DFT results

Compound & Case & Theory & Remark & Change in specific resistance relative to the clean grain boundary [fΩ m²] & Resistance–area product (RA) [fΩ m²] & Average probability of electron reflection [%] & Landauer conductance per unit area [×10¹⁵ S/m²] \\
\hline
N at the Σ3 (111) symmetric tilt boundary about [1$\bar{1}$0] in bcc W & interstitial, 2.87 solute atoms per nm² & r²SCAN + Landauer transport & this method missed its lab check on pure metals' clean boundaries; the functionals differ widely on the added resistance; may not be converged & -0.19 & 1.28 & 51.9 & 0.4067 \\
copper at a Σ5 (001) twist grain boundary in face-centered cubic iridium & substituting for Ir, 2.71 solute atoms per nm² & r²SCAN + Landauer transport & this method missed its lab check on pure metals' clean boundaries; may not be converged & 0.139 & 0.743 & 60.1 & 0.8088 \\